{"formula": "the reaction CHCCHCHCC* → CCCHCHCC* + H* on Rh(100)", "xc": "harmonic transition-state theory on r²SCAN+rVV10//rev-vdW-DF2", "remark": "the same calculation in rev-vdW-DF2 missed its lab check on barriers", "log10 of the forward rate coefficient in s⁻¹ at 200 °C": 6.5, "log10 of the forward rate coefficient in s⁻¹ at 300 °C": 7.8, "log10 of the forward rate coefficient in s⁻¹ at 400 °C": 8.6, "log10 of the reverse rate constant in s⁻¹ at 300 °C, per site at unit coverages": 6.4}
{"formula": "beta-Si3N4", "case": "Pb incorporated on the Si sublattice (PbSi), charge -1, spin 1/2, about Cs symmetry, nucleus: Pb with 4 N at 2.12 to 2.15 Å, part of the defect and with the most spin", "xc": "r²SCAN on HSE06 geometries", "remark": "this charge is never the stable one; the isotropic part lacks core polarization", "isotropic hyperfine splitting constant of ²⁰⁷Pb [MHz]": 33796, "anisotropic ²⁰⁷Pb hyperfine constant b (A∥ = a + 2b) [MHz]": -28.9}
{"formula": "OH/H-terminated AlN(10-10), with one OH per surface Al and one H per surface N", "case": "reaction O-H* + WF6 → O-WF5* + HF (first ligand exchange), surface cell area 0.93 nm²", "xc": "transition-state theory on ωB97M-V//r²SCAN+rVV10", "remark": "r2SCAN+rVV10 missed its lab check on barriers; other bonds change too; the products lie above the transition state", "log10 k_ads→TS (k in s⁻¹) at 100 °C": 8.0, "log10 k_ads→TS (k in s⁻¹) at 200 °C": 9.1, "log10 k_ads→TS (k in s⁻¹) at 300 °C": 9.9, "log10 k_ads→TS (k in s⁻¹) at 400 °C": 10.4}
{"formula": "abstraction reaction HfI4 + GeH3 → HfI3 + GeH3I in the gas phase", "xc": "CCSD(T)//ωB97X-D3(BJ)", "remark": "the same calculation in ωB97M-V missed its lab check on transition metals' reaction enthalpies; strong spin-orbit coupling is left out", "reaction enthalpy ΔHr (298 K) [kJ/mol]": 73.5}
{"formula": "AlH(CH3)2Cl* → Al(CH3)2Cl* + H*, Al/Cu-terminated η2-CuAl(001), axes b < c < a", "xc": "RPBE//rev-vdW-DF2", "remark": "this method puts whole depositions too far uphill", "energy change of the surface reaction, each species adsorbed on its own [eV]": 0.17}
{"formula": "the reaction Al(CH3CH(CH2)CH3)3* → Al(CH3CH(CH2)CH3)2* + CH3CH(CH2)CH3* on Al/Ni-terminated NiAl(110) precovered with 6.1 Cl per nm²", "case": "1.64 nm² cell", "xc": "harmonic transition-state theory on rev-vdW-DF2", "remark": "this method missed its lab check on clean surfaces' barriers; the layer rearranges into a higher form than its reference, and a lower one may exist; an adsorbed state may be short-lived; it may split as it lands; the saddle has no imaginary mode on a rigid slab; the search may have missed a lower arrangement of the layer; the saddle is mainly another motion than the bond's breaking; may be too fast, as any rise to the separated fragments isn't counted", "log10 of the forward rate coefficient in s⁻¹ at 200 °C": 8.0, "log10 of the forward rate coefficient in s⁻¹ at 300 °C": 8.7, "log10 of the forward rate coefficient in s⁻¹ at 400 °C": 9.2}
{"formula": "rutile (TiO2)", "case": "Ru incorporated on the Ti sublattice (RuTi), charge +1, spin 3/2, about D2h symmetry, nucleus: Ru with 6 O at 1.92 to 1.96 Å, part of the defect and with the most spin", "xc": "HSE06 hybrid DFT", "remark": "not checked against measurements", "quadrupolar coupling constant of ruthenium-101 [MHz]": -28.6, "asymmetry parameter of the electric-field-gradient (EFG) tensor": 0.22}
{"formula": "Sb_Si point defect near the Si4O5N2/Si(001) interface", "case": "mixed N/O coordination (1 N, 3 O), 1.2 Å inside a-Si4O5N2 from interface 2", "xc": "TASK", "remark": "one site in one model; not converged with the cell's size; the same calculation in HSE06 missed its lab check", "effective correlation energy U_eff at charge state 0 [eV]": 0.02}